## Ge₄La₂PtRh (Amm2)
r2SCAN results
real permittivity ε′ at 633 nm: 0.68
optical dielectric constant (imaginary part, 633 nm): 14

## Fe₂GdGe₂ (I4/mmm)
r2SCAN results
real permittivity ε′ at 633 nm: 0.01
optical dielectric constant (imaginary part, 633 nm): 17

## La2Co (R-3m)
r2SCAN results
real permittivity ε′ at 633 nm: 2.9
optical dielectric constant (imaginary part, 633 nm): 22

## AlAu₆Ba₂Zn (R3̄m)
r2SCAN results
real permittivity ε′ at 633 nm: -5.9
optical dielectric constant (imaginary part, 633 nm): 15

## O₅Sc₆ (C2/m)
r2SCAN results
real permittivity ε′ at 633 nm: -12
optical dielectric constant (imaginary part, 633 nm): 7.8

## CNNi₆Zn₂ (P4/mmm)
r2SCAN results
real permittivity ε′ at 633 nm: 1.5
optical dielectric constant (imaginary part, 633 nm): 14

## Cu₁₅PtZn₄ (P4/mmm)
r2SCAN results
real permittivity ε′ at 633 nm: -14
optical dielectric constant (imaginary part, 633 nm): 7.7

## EuIn (P4/mmm)
r2SCAN results
real permittivity ε′ at 633 nm: 1.8
optical dielectric constant (imaginary part, 633 nm): 23

## Mg₅Rh₆Sb (Immm)
r2SCAN results
real permittivity ε′ at 633 nm: -4.5
optical dielectric constant (imaginary part, 633 nm): 17

## SSn₄Te₃ (R3̄m)
r²SCAN+rVV10 results
real permittivity ε′ at 633 nm: -4.9
optical dielectric constant (imaginary part, 633 nm): 50

## L21 InPd₂Zr
r2SCAN results
real permittivity ε′ at 633 nm: 3.6
optical dielectric constant (imaginary part, 633 nm): 9.4

## Hf3B2Bi (P63/mmc)
r2SCAN results
real permittivity ε′ at 633 nm: -3.7
optical dielectric constant (imaginary part, 633 nm): 22

## Sc5MgZn4 (P4/mmm)
r2SCAN results
real permittivity ε′ at 633 nm: -2.3
optical dielectric constant (imaginary part, 633 nm): 17

## Co₄Ge₆Mg (I4̄2m)
r2SCAN results
real permittivity ε′ at 633 nm: 14
optical dielectric constant (imaginary part, 633 nm): 16

## Hf6InAl (P4/mmm)
r2SCAN results
real permittivity ε′ at 633 nm: -4.3
optical dielectric constant (imaginary part, 633 nm): 29

## AgCa₃Rh (Fmmm)
r2SCAN results
real permittivity ε′ at 633 nm: -6.6
optical dielectric constant (imaginary part, 633 nm): 11